Ti5NbGa3 (P6_3/mcm) / r²SCAN / Ti-3d N(EF) per eV per Ti atom: 0.68 / Nb-4d N(EF) per eV per Nb atom: 0.34 / Ga-4s N(EF) per eV per Ga atom: 0.012 / Ga-4p N(EF) per eV per Ga atom: 0.10
EuRhAl4Si2 (P4/mmm) / r²SCAN / ε′(633 nm): 4.1 / imaginary dielectric function ε2(633 nm): 22
Sr3Al2TiO8 (P-3m1) / r2SCAN shifted to the HSE06 gap / no(589 nm): 1.92 / n (E ∥ c, λ = 589 nm): 1.96
C12H16Br2CuN4O2 (P-1) / r2SCAN+rVV10 / minimum H–C interatomic distance: 1.08 Å / minimum N–C interatomic distance: 1.32 Å / minimum C–O interatomic distance: 1.34 Å / minimum N–Cu interatomic distance: 2.01 Å / minimum Cu–Br interatomic distance: 2.44 Å